Relaxed structures from a DFT study of the reaction O-H* + Ga(acac)3 → O-Ga(acac)2* + Hacac (first ligand exchange) on hydroxylated β-Ga2O3(010), with 5.8 terminal OH and 5.8 bridging OH per nm²

They can include metastable forms and reference structures, such as a clean host or a free molecule. Learned potentials proposed many of the starting structures, and made any amorphous part.

A molecule (C15GaH21O6), relaxed in r2SCAN+rVV10:
43
C15GaH21O6
Ga 0.096 0.104 -0.022
C -2.261 -2.453 -2.455
C -1.785 -1.186 -1.806
O -0.703 -1.292 -1.148
C -2.524 -0.008 -1.965
C -2.152 1.237 -1.446
C -2.999 2.443 -1.731
O -1.122 1.46 -0.734
H -2.413 -3.211 -1.684
H -3.18 -2.316 -3.019
H -1.477 -2.827 -3.117
H -3.428 -0.057 -2.554
H -2.378 3.213 -2.191
H -3.361 2.85 -0.785
H -3.844 2.218 -2.378
C 2.1 -3.145 1.822
C 1.03 -2.125 1.569
O 1.316 -1.252 0.69
C -0.169 -2.186 2.288
C -1.214 -1.264 2.168
C -2.431 -1.405 3.035
O -1.233 -0.273 1.373
H 1.838 -3.839 2.618
H 3.03 -2.632 2.073
H 2.282 -3.7 0.9
H -0.283 -2.985 3.007
H -3.313 -1.496 2.398
H -2.556 -0.492 3.621
H -2.374 -2.262 3.703
C 3.198 1.355 -2.626
C 2.344 1.298 -1.394
O 1.387 0.463 -1.442
C 2.636 2.132 -0.31
C 1.902 2.174 0.88
C 2.311 3.118 1.973
O 0.879 1.465 1.139
H 3.63 0.368 -2.803
H 2.567 1.584 -3.486
H 3.994 2.093 -2.55
H 3.485 2.795 -0.4
H 1.475 3.783 2.197
H 2.513 2.545 2.88
H 3.187 3.707 1.711

A slab (C15Ga49H53O94), relaxed in r2SCAN+rVV10 with the first 64 atoms held:
211
Lattice="11.595 0 0 -2.9132 11.8541 0 0 0 30" pbc="T T F"
H 0.086 2.013 6
H 5.876 2.017 6.003
H 3.481 5.823 6.08
H 9.279 5.826 6.08
H 0.776 6.104 6.14
H 6.575 6.106 6.142
H 3.143 9.469 6.338
H 8.938 9.467 6.337
O 2.661 6.245 6.365
O 8.458 6.245 6.366
O -0.102 5.953 6.536
O 5.697 5.956 6.537
O 2.764 10.25 6.752
O 8.56 10.249 6.75
O -0.211 1.915 6.909
O 5.583 1.913 6.912
H -0.789 7.461 7.335
H 5.008 7.463 7.335
H 4.661 0.448 7.402
H 10.461 0.448 7.402
H -1.98 11.414 7.382
H 3.818 11.414 7.382
H 4.384 3.201 7.571
H 10.173 3.206 7.567
Ga 0.117 4.928 8.009
Ga 5.914 4.929 8.009
Ga 2.827 6.977 7.999
Ga 8.624 6.977 8
O 1.466 0.061 8.066
O 7.263 0.061 8.067
O -1.32 7.886 8.054
O 4.477 7.888 8.054
O 1.3 11.826 8.139
O 7.098 11.827 8.137
O 1.547 3.789 8.156
O 7.344 3.789 8.156
O 4.306 3.982 8.152
O 10.102 3.982 8.155
O 1.374 8.075 8.207
O 7.172 8.075 8.207
Ga 1.709 9.922 8.244
Ga 7.506 9.922 8.243
Ga 1.116 1.959 8.26
Ga 6.912 1.959 8.261
Ga 2.921 4.041 9.534
Ga 8.717 4.042 9.535
Ga 4.236 1.048 9.645
Ga 10.034 1.049 9.644
O 2.686 2.036 9.598
O 8.483 2.036 9.598
O 0.06 5.902 9.586
O 5.857 5.903 9.587
O 2.857 5.961 9.554
O 8.654 5.961 9.555
Ga -0.029 7.827 9.558
Ga 5.768 7.827 9.558
O 0.17 9.835 9.603
O 5.967 9.835 9.604
Ga -1.381 10.825 9.586
Ga 4.416 10.825 9.586
O 2.834 9.941 9.747
O 8.632 9.941 9.747
O 0.026 1.931 9.768
O 5.823 1.93 9.769
O 9.947 3.979 11.048
O -1.293 7.882 11.037
O 4.509 7.877 11.045
O 7.339 3.848 11.133
O 1.54 3.852 11.133
O 4.149 3.983 11.051
Ga -0.036 4.84 11.071
Ga 5.761 4.844 11.078
Ga 2.898 7.004 11.07
Ga 8.696 7.004 11.071
O 1.33 8.015 11.138
O 7.127 8.012 11.145
O 4.276 0.045 11.18
O 10.072 0.046 11.187
Ga 1.329 1.872 11.219
Ga 7.13 1.868 11.216
Ga 1.549 9.99 11.212
Ga 7.348 9.99 11.213
O -1.402 11.814 11.157
O 4.394 11.811 11.162
O 2.771 2.064 12.648
Ga 8.779 4.045 12.56
Ga 2.98 4.052 12.57
O 0.045 5.904 12.573
O 5.846 5.889 12.593
O 2.816 5.97 12.591
O 8.611 5.962 12.589
Ga -0.126 7.822 12.561
Ga 5.67 7.807 12.575
O 0.089 9.803 12.646
Ga 4.349 1.077 12.707
Ga 10.155 1.06 12.731
O 0.173 1.919 12.742
O 5.969 1.928 12.738
O 8.575 2.053 12.657
O 5.893 9.797 12.654
O 2.709 9.935 12.746
O 8.505 9.94 12.746
Ga -1.479 10.817 12.715
Ga 4.322 10.804 12.717
O 4.268 3.998 14.011
O 10.087 4.001 13.998
O -1.417 7.843 14.011
O 4.389 7.869 14.028
Ga 0.075 4.893 14.092
Ga 5.866 4.855 14.112
Ga 2.807 6.974 14.131
Ga 8.592 6.957 14.133
O 4.271 0.042 14.218
Ga 7.212 1.89 14.239
O 1.63 3.917 14.17
O 7.447 3.902 14.164
O 7.036 7.943 14.184
O 1.244 7.951 14.16
Ga 1.444 9.968 14.229
Ga 7.235 9.952 14.229
O 10.07 0.026 14.255
Ga 1.418 1.908 14.255
O -1.436 11.833 14.27
O 4.373 11.821 14.272
Ga 9.001 3.979 15.51
Ga -0.297 7.846 15.515
O 0.028 1.99 15.636
O 5.828 2.026 15.624
O 8.578 2.133 15.64
O 2.788 2.168 15.618
Ga 3.194 4.012 15.551
O 0.094 5.947 15.623
O 5.876 5.917 15.624
Ga 5.495 7.845 15.552
O 0.046 9.691 15.577
O 5.836 9.712 15.611
O 2.843 5.923 15.659
O 8.651 5.882 15.664
O 8.555 9.859 15.717
Ga 10.034 1.025 15.812
Ga 4.233 1.054 15.767
O 2.727 9.94 15.755
Ga -1.394 10.796 15.803
Ga 4.381 10.799 15.817
H -0.069 2.793 16.185
H 5.353 5.471 16.34
H 9.192 6.381 16.344
H -0.351 5.474 16.362
H 3.381 6.398 16.359
H 8.037 10.288 16.436
H 6.204 2.265 16.508
H 2.184 10.386 16.458
O 10.298 4.034 16.876
O -1.376 7.545 17.003
O 4.483 7.494 17.037
O 4.242 4.268 17.051
O 1.424 11.839 17.205
O 10.396 0.033 17.281
H -1.848 8.338 17.274
H 7.119 4.888 17.448
O 4.506 11.66 17.447
H 4.623 3.484 17.458
H 1.752 7.752 17.508
O -1.295 11.447 17.482
H 0.523 11.691 17.55
H 7.182 0.764 17.561
H 4.161 8.235 17.578
H 0.79 0.046 17.697
H 9.986 3.711 17.732
H 6.706 11.523 17.728
H 7.623 8.088 17.999
O 6.765 2.303 18.076
C 7.129 4.607 18.505
C 1.586 7.855 18.585
C 7.487 3.152 18.669
O 3.331 9.422 18.685
H 8.572 9.429 18.656
H 0.53 7.72 18.802
O 5.971 9.899 18.802
H 6.109 4.773 18.862
C 7.909 8.598 18.924
H 7.81 5.271 19.034
H 2.177 7.062 19.05
C 2.11 9.185 19.021
Ga 4.392 10.939 19.304
C 8.626 2.861 19.452
H 8.447 7.906 19.569
C 6.686 9.17 19.567
C 1.304 10.086 19.702
O 8.523 0.503 19.844
H 3.397 1.274 19.772
H 9.182 3.722 19.803
O 5.744 0.055 19.861
C 9.095 1.627 19.923
H 0.279 9.798 19.888
H 11.104 0.987 20.025
C 1.674 11.405 20.013
C 3.551 0.5 20.528
C 10.426 1.596 20.629
H 2.602 0.009 20.73
H 10.862 2.583 20.769
C 6.413 8.901 20.907
O 4.448 10.209 21.131
H 3.924 0.993 21.427
H 7.091 8.247 21.436
H 10.314 1.095 21.592
C 5.32 9.421 21.612
C 5.123 9.054 23.053
H 4.125 8.63 23.178
H 5.869 8.347 23.41
H 5.16 9.962 23.658

A slab (C15Ga49H53O94), relaxed in r2SCAN+rVV10 with the first 64 atoms held:
211
Lattice="11.595 0 0 -2.9132 11.8541 0 0 0 30" pbc="T T F"
H 0.086 2.013 6
H 5.876 2.017 6.003
H 3.481 5.823 6.08
H 9.279 5.826 6.08
H 0.776 6.104 6.14
H 6.575 6.106 6.142
H 3.143 9.469 6.338
H 8.938 9.467 6.337
O 2.661 6.245 6.365
O 8.458 6.245 6.366
O -0.102 5.953 6.536
O 5.697 5.956 6.537
O 2.764 10.25 6.752
O 8.56 10.249 6.75
O -0.211 1.915 6.909
O 5.583 1.913 6.912
H -0.789 7.461 7.335
H 5.008 7.463 7.335
H 4.661 0.448 7.402
H 10.461 0.448 7.402
H -1.98 11.414 7.382
H 3.818 11.414 7.382
H 4.384 3.201 7.571
H 10.173 3.206 7.567
Ga 0.117 4.928 8.009
Ga 5.914 4.929 8.009
Ga 2.827 6.977 7.999
Ga 8.624 6.977 8
O 1.466 0.061 8.066
O 7.263 0.061 8.067
O -1.32 7.886 8.054
O 4.477 7.888 8.054
O 1.3 11.826 8.139
O 7.098 11.827 8.137
O 1.547 3.789 8.156
O 7.344 3.789 8.156
O 4.306 3.982 8.152
O 10.102 3.982 8.155
O 1.374 8.075 8.207
O 7.172 8.075 8.207
Ga 1.709 9.922 8.244
Ga 7.506 9.922 8.243
Ga 1.116 1.959 8.26
Ga 6.912 1.959 8.261
Ga 2.921 4.041 9.534
Ga 8.717 4.042 9.535
Ga 4.236 1.048 9.645
Ga 10.034 1.049 9.644
O 2.686 2.036 9.598
O 8.483 2.036 9.598
O 0.06 5.902 9.586
O 5.857 5.903 9.587
O 2.857 5.961 9.554
O 8.654 5.961 9.555
Ga -0.029 7.827 9.558
Ga 5.768 7.827 9.558
O 0.17 9.835 9.603
O 5.967 9.835 9.604
Ga -1.381 10.825 9.586
Ga 4.416 10.825 9.586
O 2.834 9.941 9.747
O 8.632 9.941 9.747
O 0.026 1.931 9.768
O 5.823 1.93 9.769
O 4.15 3.981 11.05
O 9.948 3.978 11.047
O -1.293 7.884 11.036
O 4.508 7.878 11.044
O 7.339 3.845 11.132
O 1.54 3.852 11.131
Ga -0.036 4.841 11.071
Ga 5.762 4.841 11.074
Ga 2.898 7.007 11.066
Ga 8.697 7.004 11.072
O 1.33 8.019 11.138
O 7.126 8.01 11.144
O 4.276 0.049 11.185
O 10.072 0.043 11.185
Ga 1.329 1.871 11.218
Ga 7.129 1.866 11.219
Ga 1.549 9.995 11.215
Ga 7.348 9.988 11.213
O -1.404 11.815 11.157
O 4.394 11.809 11.163
O 2.771 2.066 12.648
Ga 8.781 4.039 12.56
Ga 2.98 4.052 12.565
O 0.045 5.909 12.57
O 5.846 5.888 12.587
O 2.815 5.971 12.585
O 8.611 5.958 12.586
Ga -0.127 7.828 12.561
Ga 5.67 7.805 12.575
O 0.089 9.81 12.648
Ga 4.349 1.074 12.72
Ga 10.154 1.056 12.73
O 0.172 1.919 12.74
O 5.971 1.926 12.745
O 8.576 2.049 12.656
O 5.891 9.793 12.656
O 8.505 9.933 12.745
Ga -1.483 10.816 12.714
Ga 4.323 10.806 12.72
O 2.706 9.944 12.753
O 4.27 4.005 14.012
O 10.09 4.003 13.997
O -1.421 7.844 14.008
O 4.387 7.859 14.03
Ga 5.875 4.85 14.1
Ga 0.074 4.9 14.09
Ga 8.593 6.949 14.131
Ga 2.796 6.981 14.119
O 4.271 0.06 14.244
O 1.629 3.927 14.164
O 7.453 3.899 14.16
O 7.036 7.934 14.182
O 1.237 7.959 14.156
Ga 7.236 9.941 14.231
Ga 1.441 9.985 14.238
O 10.072 0.015 14.251
Ga 1.42 1.906 14.25
Ga 7.21 1.887 14.252
O -1.441 11.831 14.268
O 4.378 11.816 14.279
Ga 3.18 4.024 15.531
Ga 9.005 3.976 15.511
Ga -0.301 7.85 15.511
O 0.031 1.991 15.629
O 5.838 2.041 15.637
O 8.594 2.131 15.628
O 2.779 2.179 15.61
O 0.091 5.95 15.625
O 5.883 5.907 15.617
Ga 5.495 7.829 15.552
O 0.042 9.693 15.579
O 5.835 9.69 15.61
O 2.821 5.941 15.66
O 8.654 5.876 15.664
O 8.554 9.857 15.724
Ga 10.042 1.019 15.803
Ga 4.24 1.093 15.799
O 2.724 9.938 15.763
Ga -1.395 10.802 15.805
Ga 4.385 10.786 15.819
H -0.073 2.795 16.176
H 5.358 5.438 16.316
H 3.388 6.433 16.331
H 9.196 6.379 16.342
H -0.362 5.476 16.359
H 8.033 10.291 16.44
H 6.185 2.306 16.528
H 2.185 10.404 16.459
O 10.306 4.033 16.877
O 4.326 4.14 16.993
O 4.469 7.458 17.039
O -1.389 7.55 16.995
H -1.893 8.337 17.225
O 1.431 11.83 17.203
O 10.397 0.023 17.271
H 7.054 4.762 17.46
O -1.297 11.458 17.482
O 4.547 11.617 17.455
H 7.26 0.737 17.585
H 1.756 7.73 17.586
H 4.142 8.197 17.581
H 0.533 11.682 17.553
H 0.784 0.049 17.698
H 10.008 3.695 17.733
H 6.691 11.566 17.731
H 3.929 4.562 17.76
O 6.923 2.223 18.049
H 7.677 8.031 18.065
C 7.227 4.523 18.511
C 1.52 7.907 18.639
C 7.604 3.071 18.677
O 3.325 9.406 18.708
H 8.607 9.412 18.665
H 0.444 7.848 18.785
O 5.978 9.8 18.808
H 7.972 5.204 18.919
H 6.273 4.694 19.017
C 7.963 8.578 18.967
C 2.098 9.224 19.05
H 2.016 7.109 19.2
Ga 4.44 10.898 19.304
C 8.711 2.79 19.513
H 8.522 7.92 19.63
C 6.736 9.15 19.602
H 3.502 1.347 19.701
C 1.326 10.16 19.725
O 8.64 0.417 19.828
O 5.831 0.074 19.861
H 9.241 3.654 19.897
H 0.29 9.914 19.91
C 9.177 1.554 19.977
C 1.742 11.471 20.013
H 11.193 0.944 20.175
C 3.65 0.614 20.499
H 2.694 0.157 20.742
C 10.468 1.526 20.752
H 10.877 2.517 20.942
C 6.504 8.962 20.965
O 4.481 10.184 21.139
H 4.051 1.147 21.362
H 7.22 8.374 21.52
H 10.313 0.999 21.696
C 5.394 9.468 21.653
C 5.221 9.161 23.111
H 4.27 8.643 23.253
H 6.029 8.554 23.512
H 5.155 10.099 23.666

A slab (C15Ga49H53O94), relaxed in r2SCAN+rVV10 with the first 64 atoms held:
211
Lattice="11.595 0 0 -2.9132 11.8541 0 0 0 30" pbc="T T F"
H 0.086 2.013 6
H 5.876 2.017 6.003
H 3.481 5.823 6.08
H 9.279 5.826 6.08
H 0.776 6.104 6.14
H 6.575 6.106 6.142
H 3.143 9.469 6.338
H 8.938 9.467 6.337
O 2.661 6.245 6.365
O 8.458 6.245 6.366
O -0.102 5.953 6.536
O 5.697 5.956 6.537
O 2.764 10.25 6.752
O 8.56 10.249 6.75
O -0.211 1.915 6.909
O 5.583 1.913 6.912
H -0.789 7.461 7.335
H 5.008 7.463 7.335
H 4.661 0.448 7.402
H 10.461 0.448 7.402
H -1.98 11.414 7.382
H 3.818 11.414 7.382
H 4.384 3.201 7.571
H 10.173 3.206 7.567
Ga 0.117 4.928 8.009
Ga 5.914 4.929 8.009
Ga 2.827 6.977 7.999
Ga 8.624 6.977 8
O 1.466 0.061 8.066
O 7.263 0.061 8.067
O -1.32 7.886 8.054
O 4.477 7.888 8.054
O 1.3 11.826 8.139
O 7.098 11.827 8.137
O 1.547 3.789 8.156
O 7.344 3.789 8.156
O 4.306 3.982 8.152
O 10.102 3.982 8.155
O 1.374 8.075 8.207
O 7.172 8.075 8.207
Ga 1.709 9.922 8.244
Ga 7.506 9.922 8.243
Ga 1.116 1.959 8.26
Ga 6.912 1.959 8.261
Ga 2.921 4.041 9.534
Ga 8.717 4.042 9.535
Ga 4.236 1.048 9.645
Ga 10.034 1.049 9.644
O 2.686 2.036 9.598
O 8.483 2.036 9.598
O 0.06 5.902 9.586
O 5.857 5.903 9.587
O 2.857 5.961 9.554
O 8.654 5.961 9.555
Ga -0.029 7.827 9.558
Ga 5.768 7.827 9.558
O 0.17 9.835 9.603
O 5.967 9.835 9.604
Ga -1.381 10.825 9.586
Ga 4.416 10.825 9.586
O 2.834 9.941 9.747
O 8.632 9.941 9.747
O 0.026 1.931 9.768
O 5.823 1.93 9.769
O 4.15 3.977 11.049
O 9.948 3.975 11.046
O -1.296 7.882 11.035
O 4.504 7.88 11.038
O 1.54 3.848 11.133
O 7.338 3.843 11.134
Ga -0.036 4.837 11.069
Ga 5.762 4.836 11.069
Ga 2.896 7.004 11.07
Ga 8.693 7.002 11.071
O 1.329 8.017 11.138
O 7.128 8.016 11.14
O 10.074 0.048 11.188
O 4.273 0.051 11.188
Ga 1.328 1.872 11.221
Ga 7.128 1.865 11.223
Ga 1.549 9.996 11.21
Ga 7.346 9.993 11.214
O -1.404 11.816 11.157
O 4.396 11.812 11.161
Ga 2.984 4.045 12.567
Ga 8.784 4.033 12.561
O 0.045 5.904 12.569
O 5.846 5.901 12.569
O 2.81 5.96 12.586
O 8.61 5.95 12.583
Ga -0.13 7.822 12.557
Ga 5.667 7.818 12.563
O 0.086 9.806 12.644
Ga 4.351 1.073 12.728
Ga 10.153 1.059 12.736
O 0.172 1.922 12.746
O 2.773 2.066 12.66
O 8.576 2.053 12.664
O 5.885 9.8 12.651
O 2.703 9.948 12.742
Ga -1.482 10.821 12.716
Ga 4.318 10.819 12.725
O 5.974 1.916 12.751
O 8.503 9.944 12.75
O 4.293 4.011 14.006
O 10.094 4.006 14.002
O -1.426 7.845 14.001
O 4.372 7.845 14.01
Ga 0.083 4.9 14.091
Ga 5.884 4.892 14.089
Ga 8.59 6.948 14.124
Ga 2.786 6.956 14.13
O 4.251 0.045 14.248
O 1.634 3.915 14.173
O 7.436 3.9 14.169
O 1.233 7.947 14.153
O 7.038 7.937 14.158
Ga 7.234 9.948 14.233
Ga 1.434 9.971 14.218
O 10.068 0.025 14.258
Ga 1.411 1.911 14.264
Ga 7.205 1.885 14.273
O -1.444 11.838 14.27
O 4.365 11.817 14.287
Ga 3.226 4.015 15.537
Ga 9.005 3.991 15.511
Ga 5.471 7.837 15.524
Ga -0.306 7.853 15.508
O 2.785 2.18 15.642
O 8.584 2.163 15.643
O 5.918 5.941 15.622
O 0.097 5.962 15.621
O 0.029 9.699 15.571
O 5.848 9.679 15.589
O 0.024 1.968 15.658
O 5.822 1.973 15.669
O 2.843 5.896 15.667
O 8.653 5.88 15.665
O 2.723 9.91 15.701
Ga 4.212 1.031 15.814
Ga 10.009 1.019 15.819
O 8.535 9.884 15.76
Ga -1.41 10.805 15.806
Ga 4.388 10.758 15.831
H -0.063 2.763 16.218
H 5.731 2.77 16.23
H 5.426 5.42 16.317
H -0.354 5.466 16.345
H 3.376 6.448 16.337
H 9.215 6.404 16.322
H 2.197 10.266 16.451
H 7.997 10.328 16.462
O 4.555 4.072 16.87
O 10.331 4.052 16.869
O 4.271 7.643 16.918
O -1.452 7.569 16.957
H -2.003 8.345 17.11
H 1.799 8.073 17.344
O 1.482 11.846 17.284
O 7.319 11.845 17.292
O 4.577 11.554 17.436
H 7.39 7.23 17.501
O -1.271 11.519 17.454
H 0.807 0.073 17.72
H 6.698 0.192 17.681
H 4.662 7.296 17.742
H 0.59 11.701 17.65
H 6.432 11.694 17.67
H 10.031 3.991 17.779
H 4.289 4.165 17.803
H 2.354 2.464 18.218
C 1.392 8.328 18.329
H 6.615 8.625 18.274
H 1.109 9.379 18.331
H 0.515 7.705 18.506
C 7.26 7.759 18.452
H 8.236 8.09 18.799
H 3.814 1.822 18.934
C 2.817 2.197 19.174
O 5.394 6.504 19.165
C 2.457 8.009 19.324
C 6.603 6.84 19.435
O 2.663 6.762 19.512
H 2.231 1.4 19.625
O 3.736 4.309 19.65
H 2.926 10.054 19.655
C 3.154 9.042 19.958
C 2.927 3.399 20.053
C 7.31 6.389 20.546
Ga 4.085 6.008 20.59
H 8.343 6.692 20.645
C 4.105 8.856 20.963
H 4.45 10.984 21.132
C 2.167 3.46 21.223
H 1.524 2.618 21.436
O 4.472 7.726 21.433
C 6.771 5.547 21.53
H 5.849 9.942 21.488
O 5.556 5.181 21.587
C 4.767 10.048 21.587
O 2.883 5.567 22.045
C 2.178 4.514 22.142
H 8.686 5.336 22.517
H 7.608 3.921 22.605
C 7.653 5.012 22.617
H 4.545 10.064 22.656
H 0.71 3.54 23.401
C 1.31 4.446 23.363
H 0.658 5.321 23.385
H 7.258 5.333 23.583
H 1.945 4.503 24.249

A slab (C15Ga49H53O94), relaxed in r2SCAN+rVV10 with the first 64 atoms held:
211
Lattice="11.595 0 0 -2.9132 11.8541 0 0 0 30" pbc="T T F"
H 0.086 2.013 6
H 5.876 2.017 6.003
H 3.481 5.823 6.08
H 9.279 5.826 6.08
H 0.776 6.104 6.14
H 6.575 6.106 6.142
H 3.143 9.469 6.338
H 8.938 9.467 6.337
O 2.661 6.245 6.366
O 8.458 6.245 6.366
O -0.102 5.953 6.536
O 5.697 5.956 6.538
O 2.764 10.25 6.752
O 8.56 10.249 6.75
O -0.211 1.915 6.909
O 5.583 1.913 6.912
H -0.789 7.461 7.334
H 5.008 7.463 7.335
H 4.661 0.448 7.402
H 10.461 0.448 7.402
H -1.98 11.414 7.382
H 3.818 11.414 7.382
H 4.384 3.201 7.571
H 10.173 3.206 7.567
Ga 0.117 4.928 8.009
Ga 5.914 4.929 8.009
Ga 2.827 6.977 7.999
Ga 8.624 6.977 8
O 1.466 0.061 8.066
O 7.262 0.062 8.067
O -1.32 7.886 8.054
O 4.476 7.888 8.054
O 1.3 11.826 8.138
O 7.098 11.827 8.137
O 1.547 3.789 8.156
O 7.344 3.789 8.156
O 4.306 3.982 8.152
O 10.102 3.982 8.155
O 1.374 8.075 8.206
O 7.172 8.075 8.206
Ga 1.709 9.922 8.244
Ga 7.506 9.922 8.244
Ga 1.116 1.959 8.26
Ga 6.912 1.959 8.261
Ga 2.921 4.041 9.534
Ga 8.717 4.042 9.535
Ga 4.236 1.048 9.644
Ga 10.034 1.049 9.644
O 2.686 2.036 9.598
O 8.483 2.036 9.598
O 0.06 5.902 9.586
O 5.857 5.903 9.587
O 2.857 5.961 9.554
O 8.654 5.961 9.554
Ga -0.03 7.827 9.558
Ga 5.768 7.827 9.558
O 0.17 9.834 9.603
O 5.967 9.835 9.604
Ga -1.381 10.825 9.586
Ga 4.416 10.825 9.586
O 2.834 9.941 9.747
O 8.632 9.941 9.747
O 0.026 1.931 9.768
O 5.823 1.93 9.769
O 4.15 3.978 11.05
O 9.949 3.974 11.046
O -1.296 7.882 11.034
O 4.504 7.881 11.038
O 1.541 3.848 11.133
O 7.338 3.842 11.133
Ga -0.036 4.837 11.069
Ga 5.762 4.836 11.069
Ga 2.896 7.004 11.071
Ga 8.693 7.003 11.07
O 1.329 8.017 11.138
O 7.128 8.016 11.14
O 10.074 0.047 11.188
O 4.273 0.051 11.188
Ga 1.328 1.871 11.222
Ga 7.128 1.865 11.223
Ga 1.549 9.996 11.209
Ga 7.346 9.993 11.214
O -1.403 11.816 11.157
O 4.396 11.811 11.16
Ga 2.984 4.045 12.567
Ga 8.784 4.032 12.561
O 0.045 5.904 12.569
O 5.846 5.901 12.569
O 8.609 5.949 12.581
O 2.81 5.96 12.587
Ga -0.129 7.822 12.557
Ga 5.667 7.819 12.564
O 0.086 9.806 12.644
Ga 4.351 1.072 12.729
Ga 10.154 1.059 12.735
O 0.172 1.922 12.747
O 2.773 2.065 12.661
O 8.576 2.053 12.663
O 5.886 9.8 12.651
O 2.704 9.947 12.742
Ga -1.482 10.821 12.716
Ga 4.318 10.819 12.725
O 5.974 1.915 12.75
O 8.502 9.945 12.751
O 4.292 4.01 14.006
O 10.095 4.006 14.002
O -1.427 7.846 13.998
O 4.373 7.844 14.012
Ga 0.083 4.902 14.092
Ga 5.884 4.891 14.088
Ga 8.589 6.947 14.121
Ga 2.786 6.956 14.132
O 4.251 0.044 14.248
O 1.634 3.915 14.175
O 7.436 3.9 14.166
O 1.232 7.946 14.154
O 7.039 7.937 14.158
Ga 7.236 9.949 14.235
Ga 1.433 9.97 14.218
O 10.069 0.026 14.259
Ga 1.411 1.91 14.264
Ga 7.205 1.884 14.272
O -1.443 11.837 14.27
O 4.366 11.816 14.287
Ga 3.225 4.014 15.538
Ga 9.004 3.992 15.509
Ga 5.474 7.836 15.525
Ga -0.311 7.853 15.508
O 2.785 2.179 15.642
O 8.582 2.164 15.642
O 5.917 5.939 15.621
O 0.094 5.963 15.623
O 0.029 9.698 15.573
O 5.849 9.679 15.59
O 0.024 1.968 15.659
O 5.821 1.974 15.667
O 2.842 5.897 15.669
O 8.651 5.88 15.661
O 2.724 9.907 15.7
Ga 4.213 1.031 15.814
Ga 10.008 1.022 15.818
O 8.534 9.887 15.765
Ga -1.408 10.807 15.807
Ga 4.389 10.757 15.831
H -0.057 2.761 16.223
H 5.733 2.769 16.229
H 5.426 5.419 16.317
H -0.362 5.464 16.343
H 3.378 6.447 16.338
H 9.209 6.409 16.319
H 2.199 10.264 16.45
H 7.996 10.336 16.464
O 4.552 4.07 16.873
O 10.327 4.055 16.87
O -1.473 7.577 16.947
O 4.276 7.64 16.921
H -2.036 8.35 17.072
H 1.825 8.055 17.324
O 1.487 11.845 17.284
O 7.317 11.846 17.29
O 4.575 11.554 17.435
H 7.394 7.261 17.519
O -1.268 11.529 17.452
H 0.814 0.091 17.714
H 6.689 0.179 17.685
H 4.668 7.295 17.745
H 0.596 11.699 17.652
H 6.431 11.696 17.669
H 10.02 4.023 17.779
H 4.288 4.164 17.806
H 2.38 2.454 18.22
C 1.4 8.296 18.305
H 6.614 8.649 18.295
H 1.1 9.342 18.31
H 0.532 7.656 18.466
C 7.262 7.785 18.472
H 8.239 8.117 18.819
H 3.835 1.813 18.946
C 2.837 2.189 19.179
O 5.401 6.517 19.177
C 2.457 7.987 19.311
O 2.669 6.742 19.505
C 6.607 6.86 19.451
H 2.248 1.392 19.628
H 2.908 10.037 19.641
O 3.757 4.298 19.663
C 3.139 9.027 19.95
C 2.94 3.391 20.058
Ga 4.091 6.003 20.596
C 7.314 6.413 20.564
H 8.344 6.722 20.665
C 4.081 8.85 20.965
H 4.403 10.98 21.137
C 2.164 3.457 21.216
H 1.515 2.618 21.421
O 4.453 7.724 21.441
C 6.777 5.569 21.547
H 5.813 9.954 21.497
O 5.565 5.194 21.602
C 4.729 10.048 21.592
O 2.88 5.559 22.046
C 2.163 4.514 22.132
H 8.697 5.358 22.525
C 7.661 5.046 22.64
H 7.604 3.957 22.654
H 4.504 10.06 22.661
C 1.265 4.457 23.332
H 0.629 5.343 23.341
H 0.649 3.561 23.353
H 7.278 5.396 23.601
H 1.878 4.499 24.235
